At the HSE level, Ag3Ni2Co3 [Cmmm] (remark: doubtful: it includes the strain energy of another functional's geometry) shows a mixing energy relative to Ni5Ag3 and Co5Ag3 in the Cmmm structure of 39.85 meV/atom.

According to EAM (force field), Ag3NiCo4 [Cmmm] (remark: doubtful: the cell and its end members may not have kept one structure) has a mixing energy relative to Ni5Ag3 and Co5Ag3 in the Cmmm structure of 1.688 meV/atom.